Computed values

Compound & Symmetry & Case & Theory & Remark & Result & measured \\
\hline
monoclinic Al$_2$GaIn$_3$P$_6$ & Pm & point defect V$_{\mathrm{Al}}$[0] (site 2 of 2), simulation box of 24 atoms & DFT-HSE06 & doubtful: the moment doesn't fit the electron count, so bands are partly filled on this k-mesh & calculated largest energy gap near the Fermi level 1.184 eV; calculated energy gap between occupied and unoccupied states 0.000 eV; total spin moment m$_s$ of the cell 1.25 Bohr magnetons; highest spin moment of any atom 0.334 Bohr magnetons & - \\
orthorhombic PdTe$_4$ & Pmna & point defect P$_{\mathrm{Te}}$ (4-fold site), site fraction 1/32 & rVV10 & - & substitution energy E$_{sub}$ 0.51 eV & - \\
monoclinic As$_6$Ca$_3$Hf$_2$Y(010) surface & C2/m & 5.9 Å thick film & DFT-PBEsol & - & work function Φ 4.43 eV & - \\
tetragonal manganese aluminum (MnAl) & P4/mmm & point defect Pb$_{\mathrm{Al}}$, site fraction 1/16 & PBEsol+DMFT & - & largest long-lived d-shell local moment in the paramagnetic state 2.364 Bohr magnetons; largest instantaneous d-electron local moment 2.825 Bohr magnetons & - \\
Ca3Mg4Sc & P4/mmm & Ba substituting for Ca (next to 5 Ca, 8 Mg and 1 Sc), 1 in 12 & DFT-PBEsol & - & lattice parameter along the a axis 3.753 Å; length of lattice vector c 16.27 Å; average distance from the dopant site to its 14 nearest neighbors 3.693 Å; change in cell volume per atom 1.854 % & - \\
rhombohedral HNaSeZn & R$\bar{3}$m & point defect Cu$_{\mathrm{Zn}}$, site fraction 1/8 & DFT (LDA) & doubtful: the moment doesn't fit the electron count, so bands are partly filled on this k-mesh & total spin moment m$_s$ of the cell 0.883 Bohr magnetons; highest spin moment of any atom 0.249 Bohr magnetons & - \\
orthorhombic Co$_2$Ge$_2$Y & Cmme & point defect Al$_{\mathrm{Co}}$ (5-fold site), site fraction 1/12 & DFT-PBEsol & - & mean density of states in a window of roughly ±0.4 eV centred on E$_F$ 0.664 states/eV per atom & - \\
delafossite silver indium oxide & - & point defect Zn$_{\mathrm{In}}$, site fraction 1/7 & B3PW91 & doubtful: the cells may be in different spin or electronic states, so their differences needn't come from the stated change & calculated largest energy gap near the Fermi level 1.577 eV; total spin moment m$_s$ of the cell 0.250 Bohr magnetons; highest spin moment of any atom 0.027 Bohr magnetons & undoped AgInO2 (α, delafossite, R-3m): band gap = 1.92 eV \\
hexagonal AsMgRu & P$\bar{6}$2m & - & DFT-r2SCAN & - & lattice parameter along the a axis 6.707 Å; length of lattice vector c 3.598 Å; mass density 7.120 g/cc; average distance from each atom to its closest neighbor 2.561 Å; separation of the closest pair of atoms 2.463 Å & - \\
In2Al6As3Sb5 & R3m & neutral Sb vacancy (site 4 of 5), 48-atom cell, from the pure elements & DFT (LDA) & doubtful: it includes the strain energy of another functional's geometry & formation energy E$_f$ 3.87 eV & - \\
monoclinic C$_2$Hf$_2$N$_5$Ti$_5$ & C2/m & - & r2SCAN+SOC & - & mean density of states in a window of roughly ±0.4 eV centred on E$_F$ 0.324 states/eV per atom & - \\
rhombohedral GaNTi$_6$(11$\bar{2}$0) surface & R$\bar{3}$ & 11.5 Å thick film & DFT-PBEsol & - & surface energy 2.31 J m-2 & - \\
tetragonal LaRu$_2$Si$_2$Y & P4mm & point defect Zr$_{\mathrm{Y}}$, site fraction 1/4 & DFT-HSE06 & doubtful: it includes the strain energy of another functional's geometry & substitution energy E$_{sub}$ 0.42 eV & - \\
monoclinic Al$_2$AsIn$_4$N$_5$ & Cm & - & DFT-r2SCAN & doubtful & hole effective mass m$_h$* harmonically averaged over directions 0.605 m_e & - \\
AlGaLaZn$_2$ & - & (100)-cut slab, ~10 Å thick ({100} of the parent tetragonal lattice), outermost Al replaced by Pb & DFT-HSE06 & - & calculated band gap 0.00 eV & - \\
cubic PtRhScZn(110) surface & F$\bar{4}$3m & 8.8 Å thick film & DFT-PBEsol & - & surface energy 1.67 J m-2 & - \\